Crystal  Symmetry  Case  Theory  Surface formation energy [J/m²]
CaIn3N4 (221)  P-43m  -  r²SCAN+rVV10  1.2
LiCo3Ni4Si14 (100)  Immm  non-spin-polarized  r2SCAN  1.4
Ni2Al3Si (112)  P-4m2  non-spin-polarized  r2SCAN  1.7
NaMgH3  Pnma  (010) surface  r2SCAN  0.5